Compound; Symmetry; System; Functional; Remark; Electron affinity [eV]
CdZn2SSe2; I-4m2; (100) surface, 8.0 Å film; DFT-LDA; -; 4.08
Al1 Se8 V4(001) surface; F4̄3m, no. 216; 15.1 Å thick film; r²SCAN; -; 5.16
Sn2Zr3Se8; C2/m; (110) surface, 6.7 Å film; HSE; -; 4.18
Cl2 I2 Mg1 Rb2(100) surface; I4/mmm, no. 139; 12.7 Å thick film; HISS+SOC; -; 1.73
Cd2 Rb2 S1 Se2(110) surface; C2/m, no. 12; 4.1 Å thick film; AM05; -; 1.77
BaLaNO; Pca21; (100) surface, 3.7 Å film; HISS; -; 1.01
BeCd4SSe4; R3m; (11-20) surface, 4.1 Å film; GGA-PBEsol; -; 3.76
orthorhombic inverse perovskite Sr₃SiO(001) surface; -; 14.1 Å thick film; HSE12s; -; 1.56
ordered InSe₀.₇₅S₀.₂₅; -; substitutional As on the Se site (AsSe) (site 3 of 3) in a sheet, 1-in-12 replacement; r²SCAN+D3(BJ); doubtful; 5.53
Al2 Fe1 Li1 O6(010) surface; C2/m, no. 12; 4.2 Å thick film; HSE; not the ground state; 4.79
Sc4GaN5; Immm; (010) surface, 8.9 Å film; HSE; -; 2.67
Co1 Cu1 S2(112̄0) surface; R3̄m, no. 166; 11.6 Å thick film; r²SCAN+rVV10; -; 5.29
WMoS3Se; Cm; sheet, 3 layers; r²SCAN+D3(BJ)-ATM; doubtful; 5.20
Hf1 Pt1 Se6 Sn1; -; 2D sheet; GGA-PBEsol; -; 4.85
Cd2 Hg1 Se2 Te1(112̄0) surface; P3m1, no. 156; 8.8 Å thick film; HSE; -; 4.04
Cd1 Cl2 S1 Sn1; Cmcm, no. 63; 2D sheet, 2L; HSE12s; -; 2.87
Sb1 Sc1 Te1(001) surface; Pnma, no. 62; 14.5 Å thick film; r²SCAN; -; 4.34
Cd1 Pb2 Se1 Te2(110) surface; C2/m, no. 12; 4.2 Å thick film; DFT-LDA; -; 3.71
ordered Mg₀.₄Zn₀.₆S₀.₂Te₀.₈(112̄0) surface; R3m, no. 160; 4.3 Å thick film; MS0; -; 2.71
ordered K₀.₂Na₀.₈I(100) surface; Immm, no. 71; 4.6 Å thick film; HSE12; -; 1.88
O2 Te1(100) surface; Ima2, no. 46; 10.4 Å thick film; MS1; doubtful: the cells may differ in a second way, such as a distortion that only some of them made, so their differences needn't come from the stated change; 4.14
P1 Pt1 S1(001) surface; P2₁3, no. 198; 11.6 Å thick film; GGA-PBEsol; -; 5.08
Ca1 I3 Tl1; -; 2D sheet; HSE; -; 2.39
Ag2 Ba1 Se2 Si1 Te2(110) surface; Fmm2, no. 42; 7.3 Å thick film; HSE; -; 3.31
Ba3 Ni2 O6(101) surface; I4/mmm, no. 139; 3.8 Å thick film; HSE; doubtful; 4.09
Al5P4Sb; Cm; (010) surface, 4.0 Å film; EV93; -; 3.28
At; Cmce, no. 64; 2D sheet, 1-layer; rVV10; -; 5.17
Br5 Cs2 Mo1 O1(100) surface; I4mm, no. 107; 3.7 Å thick film; DFT-LDA; -; 4.68
Mo2S2SeTe; Pm; sheet, 2 layers; HSE06+D3(BJ); doubtful; 3.63
B1 Ga1 P2(112̄0) surface; P3m1, no. 156; 3.5 Å thick film; r²SCAN; -; 4.07
CsTlZn2Sb2; P-3m1; (11-20) surface, 9.0 Å film; r²SCAN; -; 2.84
Pb2 S1 Se2 Sn1(100) surface; Imm2, no. 44; 8.5 Å thick film; GGA-PBEsol; -; 3.65